Computed values

crystal & system & functional & remark & P.E. w.r.t. the resting slab and a non-interacting projectile [eV] \\
\hline
(0001) surface of β-Si3N4 bearing 6.0 Si-H and 6.0 NH per nm² & one impact of a neutral 25 eV Ar atom, normal-incidence trajectory, lateral offset 0.10 Å from H (0.6 Å above top) and 0.53 Å from N (0.2 Å below top), T = 0 K, evaluated when the force on the projectile is greatest & r²SCAN+rVV10 on r²SCAN geometries & not checked against measurements; one trajectory, not a mean & 10.33 \\
surface obtained by adding 13.5 F atoms per nm² to pristine Si(100) with tilted dimers in p(2×2) order & one impact of a neutral 25 eV Kr atom, normal-incidence trajectory, lateral offset 0.72 Å from F (1.0 Å above top) and 1.81 Å from Si (0.2 Å below top), T = 0 K, evaluated when the force on the projectile is greatest & PBEsol on r²SCAN geometries & not checked against measurements; one trajectory, not a mean & 6.28 \\
Cl-exchanged α-quartz SiO2(0001) (9.7 geminal silanols per nm², 9.7 OH→Cl exchanges per nm²) & one impact of a neutral 50 eV Ar atom, normal-incidence trajectory, lateral offset 1.93 Å from Cl (0.7 Å above top) and 0.54 Å from O (1.4 Å below top), T = 0 K, evaluated when the force on the projectile is greatest & r²SCAN & not checked against measurements; one trajectory, not a mean & 20.18 \\